Simulation summary

r2SCAN+rVV10 predicts that the reaction O-Ta(NMe2)2(OH)2* + H2O → O-Ta(NMe2)(OH)3* + HNMe2 (co-reactant's ligand exchange; following O-H* + Ta(NMe2)5 → O-Ta(NMe2)4* + HNMe2 and then O-Ta(NMe2)4* + H2O → O-Ta(NMe2)3(OH)* + HNMe2 and then O-Ta(NMe2)3(OH)* + H2O → O-Ta(NMe2)2(OH)2* + HNMe2; the grafted Ta is bonded to one O and one OH of the surface) on α-cristobalite SiO2(101) with 4.9 single silanols per nm² (1.63 nm² cell) (remark: charges from the smooth valence density) has a Bader atomic charge on the reacting Ta centre at the saddle point of 2.88 e and a Bader atomic charge on the reacting N centre at the saddle point of -1.25 e.